Simulation summary

formula, symmetry, system, functional, result
MgTa3H4, P2/m, -, r2SCAN meta-GGA, V/N 10.4 Å3/atom
PdPtTe₃, No. 166, -, optB86b-vdW, magnetic moment 0.00 μ_B/atom
SrHfP₂, No. 166, -, r2SCAN meta-GGA, E_f -1.42 eV atom⁻¹
Ba2Ag2Te3, R-3m, -, r²SCAN+rVV10, electron density-of-states effective mass 1.25 m_e; minimum directional electron effective mass 0.46 m_e; largest principal value of the conduction-band effective mass tensor 0.80 m_e; splitting between the lowest and next conduction bands at the conduction band minimum 0.74 eV; hole DOS mass 0.98 m_e; hole effective mass in the lightest direction 0.48 m_e
ScMoGe, No. 129, -, DFT (PBEsol), magnetic moment 0.00 μ_B/atom
ZrIBr, No. 164, temperature: 300, "Boltzmann equation in PET-MAD, on a structure that the potential relaxed and DFT didn't", "coherence fraction κC/κL at 300 K (MLIP, BTE) 0.0 %; Γ_4ph/Γ_total of heat-carrying modes (300 K, BTE, ML potential) 6 %; phonon mean free path at 50% cumulative lattice thermal conductivity at 300 K (BTE, machine-learning potential) 83.2 nm"
PdSeO3, P21/m, -, the Bethe-Salpeter equation (on r²SCAN's bands), E(S1) − E(T1) 482.2 meV; Eb^BSE (lowest singlet exciton) 1.273 eV; splitting between the lowest singlet and the lowest bright exciton 800 meV
LiSbSi2O6, C2/c, -, HSE06 hybrid DFT, calculated direct band gap 4.88 eV
Li₃BaCd₂P₃, No. 160, -, HSE06 hybrid DFT, calculated direct band gap 1.38 eV
1T-PtSe₂, No. 164, -, r²SCAN with spin-orbit coupling, "E_inv (r2SCAN, negative for inverted bands) 1.37 eV"
Pt₂CuGa, No. 123, -, PBEsol with the coupling to phonons, electronic specific heat coefficient γ 2.50 mJ/(mol K²)
LiZr₂N₃, No. 12, -, DFT (PBEsol), calculated bandgap 0.48 eV
Na2Ge2O5, P21/c, temperature: 300, r2SCAN meta-GGA, "lattice contribution to the thermal conductivity at 300 K, maximized over direction (Boltzmann equation, r2SCAN functional) 3.12 W m⁻¹ K⁻¹; direction-averaged phonon thermal conductivity of the isotopically pure crystal at 300 K from the Boltzmann transport equation with r2SCAN 2.59 W m⁻¹ K⁻¹; four-phonon scattering fraction for heat-carrying modes at 300 K from the Boltzmann transport equation with r2SCAN 10 %; phonon mean free path at 50% cumulative lattice thermal conductivity at 300 K (BTE, r2SCAN) 24.2 nm; BTE-calculated LTC along the a axis at 300 K using r2SCAN 3.12 W m⁻¹ K⁻¹; lattice thermal cond. κ_latt ∥ b (T = 300 K, r2SCAN, Boltzmann eq.) 3.07 W m⁻¹ K⁻¹"
Nb3MoC4, R-3m, -, r2SCAN meta-GGA, E_f -0.44 eV atom⁻¹
Nb2CN, R-3m, -, r2SCAN meta-GGA, V/N 11.1 Å3/atom
KScSe₂, No. 166, "gap: own, wavelength: 589, thickness: 500", r²SCAN+rVV10 with independent particles and r²SCAN+rVV10's gap, independent-particle electronic dielectric constant 6.40